When a surface Ru atom (bonded to O and 9 Ru, and to C of the adsorbate; 1.0 Å below the adsorbate-free surface's top heavy atom) beside the adsorbed product of the step Ru(EtCp)2 → C14H17Ru* + H* (Ru(EtCp)2 dissociates at a C-H bond of an ethyl's CH3) on Ru(0001) with a quarter monolayer of atomic oxygen adsorbed at hcp hollows in a (2×2) arrangement (0.99 nm⁻² coverage) is calculated with r²SCAN+rVV10 (remark: the product may have lower forms), the ruthenium–oxygen bond length is 2.04 Å, the min. Ru-Ru bond distance is 2.54 Å, the maximum Ru–Ru bond length is 2.88 Å and the interatomic distance of the Ru-C bond (substrate to adsorbate) is 2.18 Å.